DFT results

## AlLa3O6 [#36], H_O (site 3 of 4), 1 in every 24 substituted
HSE06 hybrid DFT results
lattice constant a: 9.373 Å
lattice constant b: 11.75 Å
lattice constant c: 5.633 Å
mean distance from the doped site to its nearest neighbour: 1.796 Å
change in volume per atom: 0.269 %

## Ni3Pt4CoSi8 [#6]
r2SCAN meta-GGA results
lattice constant a: 5.328 Å
lattice constant b: 3.465 Å
lattice constant c: 11.63 Å

## Nb2MoSi2 [P4/mbm]
r2SCAN meta-GGA results
lattice constant a: 6.587 Å
lattice constant c: 3.531 Å
density: 7.325 g/cm³
mean distance to the nearest neighbour: 2.512 Å
mean distance from Si to its 9 nearest neighbours: 2.597 Å

## Ir2Y [#194]
r2SCAN meta-GGA results
lattice constant a: 5.332 Å
lattice constant c: 8.679 Å

## SnCu3 [#194], Mo_Sn, 1 in every 6 substituted
r2SCAN meta-GGA results
lattice constant a: 5.437 Å
lattice constant c: 4.317 Å
mean distance from the doped site to its 12 nearest neighbours: 2.656 Å
change in volume per atom: -1.605 %

## ZnMg5O6 [#115]
HSE06 hybrid DFT results
lattice constant a: 5.583 Å
lattice constant c: 5.574 Å
density: 2.704 g/cm³
mean distance to the nearest neighbour: 1.969 Å
shortest distance between two atoms: 1.966 Å

## Ta7NbPb [Imm2]
r2SCAN meta-GGA results
remark: doubtful: the cells may differ in a second way, such as a distortion that only some of them made, so their differences needn't come from the stated change
lattice constant a: 3.437 Å
lattice constant b: 10.24 Å
lattice constant c: 9.569 Å

## GaZr3N2 [#194], P_N, 1 in every 12 substituted
r2SCAN meta-GGA results
lattice constant a: 3.278 Å
lattice constant c: 19.47 Å
mean distance from the doped site to its 6 nearest neighbours: 2.470 Å
change in volume per atom: 2.575 %

## Ga2InN3 [#31], Cd_In, 1 in every 4 substituted
r2SCAN meta-GGA results
lattice constant a: 3.263 Å
lattice constant b: 10.06 Å
lattice constant c: 4.658 Å
mean distance from the doped site to its 4 nearest neighbours: 2.217 Å
change in volume per atom: 0.320 %

## TaSrBa2O6 [#14]
r2SCAN meta-GGA results
lattice constant a: 6.158 Å
lattice constant b: 6.146 Å
lattice constant c: 10.57 Å

## Ta2Ru3Pd3 [Pmmm], Ni substituting for Pd (next to 2 Pd, 6 Ru and 4 Ta), 1 in 12
r2SCAN meta-GGA results
lattice constant a: 3.883 Å
lattice constant b: 3.991 Å
lattice constant c: 7.565 Å
mean distance from the doped site to its 12 nearest neighbours: 2.712 Å
change in volume per atom: -0.774 %

## Pt4HfSe9Te [#156]
r²SCAN+D3(BJ) results
lattice constant a: 3.746 Å
lattice constant c: 27.56 Å

## HgCd4S4Se [#1], As_S (site 4 of 4), 1 in every 16 substituted
r2SCAN meta-GGA results
lattice constant a: 4.196 Å
lattice constant b: 5.956 Å
lattice constant c: 11.11 Å
mean distance from the doped site to its 4 nearest neighbours: 2.564 Å
change in volume per atom: 0.471 %

## Mn4Cu3EuO12 [#204], Ga_Mn, 1 in every 8 substituted
GGA-PBEsol results
remark: not the ground state
lattice constant a: 7.200 Å
mean distance from the doped site to its 6 nearest neighbours: 1.963 Å
change in volume per atom: 0.537 %

## PdYAs2 [#12], Au_Pd, 1 in every 8 substituted
r2SCAN meta-GGA results
remark: doubtful: the cells may differ in a second way, such as a distortion that only some of them made, so their differences needn't come from the stated change
lattice constant a: 5.746 Å
lattice constant b: 5.749 Å
lattice constant c: 10.05 Å
mean distance from the doped site to its 8 nearest neighbours: 2.779 Å
change in volume per atom: 0.834 %

## K2H2FeOF5 [#15], Sr_K, 1 in every 8 substituted
r2SCAN meta-GGA results
lattice constant a: 9.631 Å
lattice constant b: 7.814 Å
lattice constant c: 7.893 Å
mean distance from the doped site to its 7 nearest neighbours: 2.516 Å
change in volume per atom: -0.917 %